Simulation summary

Formula; Symmetry; Method; Maximum local magnetic moment [μB]; Magnetic polarization J [T]; Unsigned degree of spin polarisation at EF [%]; E(lowest non-FM order) − E(FM) [meV per magnetic atom]
U2Ru12Si7; P-6; DFT-r2SCAN; 1.73; 0.00; 0.00; -12